According to r²SCAN, Pt3Pr3Sb4 (I-43d, #220) has a partial DOS of Pr 5d states at E_F per eV and Pr atom of 0.66, a partial DOS of Pt 5d states at E_F per eV and Pt atom of 0.44, a partial DOS of Sb 5s states at E_F per eV and Sb atom of 0.030 and a partial DOS of Sb 5p states at E_F per eV and Sb atom of 0.78.